DFT results

Task: estimate the a learned potential, on slabs that it relaxed and DFT didn't result for BaGa2Si4Te12 (I422).
Answer: mean surface energy of the equilibrium shape, from slabs that a learned potential relaxed and DFT didn't 0.29 J/m², share of the equilibrium shape on its main form of face, from slabs that a learned potential relaxed and DFT didn't 47 %, flatness of the equilibrium shape, from slabs that a learned potential relaxed and DFT didn't 1, elongation of the equilibrium shape, from slabs that a learned potential relaxed and DFT didn't 2.42 and sphericity of the equilibrium shape, from slabs that a learned potential relaxed and DFT didn't 0.84

Q: What does DFT-r2SCAN give for cinnabar-type HgSe?
A: The magnetic moment is 0.00 μB per atom.

Task: estimate the DFT-r2SCAN result for Ac₆AsS₅ (P6₃/mmc, hexagonal).
Answer: volume 29.3 Å³ per atom

Task: estimate the DFT-r2SCAN result for In₂Pt₆Ti (P3̄m1, trigonal).
Answer: formation energy -0.72 eV per atom

Task: estimate the DFT-r2SCAN result for Ca₃AsN (Cmcm, orthorhombic).
Answer: formation energy -1.13 eV per atom

Q: What does DFT-r2SCAN give for Hf₂O₁₀P₂ (Cmce, orthorhombic)?
A: The bulk modulus is 171 GPa.

Task: estimate the r²SCAN+rVV10 result for TaNb3Pt4In3Ga (P-42m).
Answer: formation energy -0.56 eV per atom

Task: estimate the r²SCAN+rVV10 result for La₂GeS (R3̄m, rhombohedral).
Answer: volume 28.2 Å³ per atom

Q: What does DFT-PBEsol give for the (011) surface of BaSrSn (Pnma)?
A: The surface energy is 0.57 J/m².

Task: estimate the DFT-r2SCAN result for LiAg24Ca7F48 (P1) (remark: the magnetic order is undecided).
Answer: largest atomic moment 0.53 μB, magnetisation 0.07 T and lead of parallel spins over the best other order -6 meV per magnetic atom

Q: What does r²SCAN+U+rVV10 give for AlNi₂NaO₆ (Pmm2, orthorhombic)?
A: The bulk modulus is 72 GPa.

Q: What does r²SCAN, from the Fermi surface give for AlNb (Cmmm, orthorhombic)?
A: The mean plasma frequency is 5.48 eV.

Q: What does HSEsol give for Na20Ag3InGe8Se28 (P1)?
A: The magnetic moment is 0.00 μB per atom.

Task: estimate the DFT-r2SCAN result for Al₃OsCo₂(112̄0) surface (P3̄m1, trigonal).
Answer: work function 4.85 eV

Task: estimate the DFT-r2SCAN result for KLiRa7Ni7C16 (Pm).
Answer: volume 22.2 Å³ per atom

Q: What does DD-RSH-CAM give for Cs2SnF4 (Cmcm)?
A: The computed band gap by DD-RSH-CAM is 4.23 eV.